Computed values

At the r²SCAN level, Nb<sub>2</sub>Co<sub>3</sub>Ga [P6<sub>3</sub>/mmc, #194] shows an incompressibility of 188 GPa.

At the r²SCAN level, Cu<sub>2</sub>Al<sub>2</sub>TeSe<sub>3</sub> [C2, #5] shows an ion-clamped dielectric constant (r²SCAN) of 7.42.

At the r²SCAN level, NdPd₃Si₂ [Imma] shows a calculated density of 8.43 g/cc, an energy above the convex hull of competing phases of 88 meV atom⁻¹ and a density of states at the Fermi level of 0.45 per eV per atom.

At the r²SCAN level, the (210) surface of cubic GeTe [Fm-3m] (remark: perhaps lowered by a distortion) shows a surface energy σ of 0.2 J m-2.

At the r²SCAN+rVV10 level, the (113) ScTiGe<sub>4</sub> surface [Amm2, #38] shows a surface energy σ of 1.4 J m-2.

According to r²SCAN+rVV10, CuPN<sub>2</sub> [I-42d, #122] has a ΔE<sub>f</sub> of -0.3 eV atom⁻¹.

According to r²SCAN+rVV10, against HSE06's band edges, interstitial Cl in As4S5 [P21/m] has a defect donor level below the conduction band edge of 1.41 eV, an acceptor level above the VBM of 1.18 eV and a depth of the deepest CTL from the closest band edge of 1.18 eV.

At the r²SCAN level, Cr<sub>2</sub>UO<sub>6</sub> [P-31m, #162] shows a ΔE<sub>f</sub> of -2.8 eV atom⁻¹.

According to r²SCAN+U, MgFeTi<sub>4</sub>O<sub>10</sub> [Amm2, #38] has a V/N of 12 Å^3/atom.

According to r²SCANh, Bi<sub>15</sub>AlZr<sub>8</sub>O<sub>40</sub> [P1, #1] (remark: with spin-orbit coupling) has an energy above the convex hull of competing phases of 89 meV atom⁻¹.

According to HSE, ammonium tin tribromide [Pnma, #62] has a calculated electronic band gap of 3.5 eV.

At the r²SCAN+rVV10 level, the (130) V<sub>3</sub>GeC surface [Cmcm, #63] shows a surface energy σ of 2.1 J m-2.

At the HSE level, BiAlO<sub>3</sub> [Pcca, #54] shows a calculated minimum direct energy gap of 3.53 eV and a calculated SOC-corrected band gap of 3.24 eV.

At the HSE level, iron metagermanate clinopyroxene shows a magnetic moment of 0.0 Bohr magnetons per atom.

According to r²SCAN+rVV10, Tl<sub>2</sub>Mg<sub>3</sub>Cl<sub>8</sub> [R-3m, #166] has a ΔE<sub>f</sub> of -1.9 eV atom⁻¹.

According to r²SCAN, the (311) YRh<sub>2</sub> surface [Fd-3m, #227] has a r2SCAN molecular adsorption energy of H<sub>2</sub> of -0.16 eV.